GGA-PBEsol run on Al_Si at the coincidence interface of tetragonal MoSi2(110) with elemental Ru(0001), area per solute 1.24 nm², surface cell ratio 7:19, relative rotation 4.2°, residual Ru strain 1.6% / 1.3% (remark: not checked against measurements; an idealized interface, with no sites tried inside the Ru) finished: min E_seg vs. substitutional solute in bulk MoSi2 (E_seg < 0: segregation favored) = -0.12 eV